Simulation summary

Q: What does GGA-PBEsol give for the ZnGdAsO(100) surface [P4/nmm] (7.9 Å film)?
A: The VBM depth below vacuum is 3.7 eV.

Q: What does r²SCAN give for the (100) surface of LaYBC2 [I4mm] (7.5 Å film)?
A: The VBM depth below vacuum is 3.7 eV.

Q: What does HISS give for the (100) surface of Pb3SnSe4 [I4/mmm] (6.1 Å film)?
A: The VBM depth below vacuum is 4.7 eV.

Task: estimate the WC result for the ordered Cd0.5Hg0.5Te(001) surface [Pnma] (12.0 Å film).
Answer: VBM depth below vacuum 4.7 eV

Q: What does HISS give for the Co2P2O7(010) surface [P21/c] (9.7 Å film) (remark: not the ground state)?
A: The VBM depth below vacuum is 8.6 eV.

Task: estimate the HSE result for the BaSrCdPBi(100) surface [Cmc21] (4.6 Å film).
Answer: VBM depth below vacuum 3.5 eV

Q: What does r²SCAN give for the (110) surface of InMnI3 [C2/m] (8.5 Å film) (remark: not the ground state)?
A: The VBM depth below vacuum is 6.0 eV.

Task: estimate the HSE result for a (110) film of K2NiO2 (about 11 Å thick, with Co for the outermost Ni).
Answer: VBM depth below vacuum 4.8 eV

Task: estimate the r²SCAN result for the Pb2SrTe3(11-20) surface [P-3m1] (6.9 Å film).
Answer: VBM depth below vacuum 4.3 eV

Task: estimate the GGA-PBEsol result for a (001) film of TiO2 (about 7 Å thick, with Hf for the outermost Ti).
Answer: VBM depth below vacuum 4.7 eV

Task: estimate the HSE result for the InBi2S4Cl(010) surface [C2/m] (9.7 Å film).
Answer: VBM depth below vacuum 6.3 eV

Q: What does r²SCAN give for a (11-20) slab of BiHgAs (about 8 Å thick)?
A: The VBM depth below vacuum is 4.5 eV.

Task: estimate the r²SCAN result for the Zn2HgSSe2(010) surface [Imm2] (4.0 Å film).
Answer: VBM depth below vacuum 5.6 eV

Q: What does HSE give for the SrPS4(110) surface [P-1] (10.8 Å film)?
A: The VBM depth below vacuum is 6.7 eV.

Q: What does r²SCAN give for substitutional S on the O site (site 2 of 2) in a sheet of ScOI (1 in 8) (remark: doubtful)?
A: The VBM depth below vacuum is 6.2 eV.

Q: What does LDA give for a 2D form of AuPS2 [Pm] (3 layers) (remark: doubtful)?
A: The VBM depth below vacuum is 4.6 eV.